According to r²SCAN, interstitial O at the (11-21)[1-100] symmetric tilt grain boundary in hcp Ti (0.25 nm² of boundary per O atom, tensile test along the boundary normal at T = 0 K, in-plane lattice constants held fixed, 36-site bicrystal, shortest in-plane dimension 5.1 Å, boundary separation 13 Å, zero strain at the length of the solute-free bicrystal) (remark: a lower structure of the boundary may exist; the cell's two boundaries interact; the boundary hardly binds this guest, so it's unlikely to reach this coverage; a rearranged structure's, as it gave way in part first, so it may depend much on the loading steps; a magnetic state lies lower at the highest stress) has a d(Ti–Ti) of the most-stretched pair at the stress maximum of 4.89 Å, a largest inscribed-sphere radius at maximum stress, to the nearest nucleus of 2.5 Å and a maximum relative lateral slip of neighbor atoms at the stress maximum of 1.7 Å.